Task: estimate the LAK result for Cd$_3$Nb$_2$Sb$_3$P [#160].
Answer: D(E) averaged from about 0.4 eV below to about 0.4 eV above E$_F$ 0.620 states/eV per atom